DFT-PBEsol gives Cs2LiInBr6 in Fm-3m, No. 225 (at a pressure of 1.5 GPa) a length of lattice vector a of 10.59 Å, a density of 4.854 g/cc, a mean NN distance of 2.863 Å and an avg. NN distance at the Li site (6 neighbors) of 2.642 Å.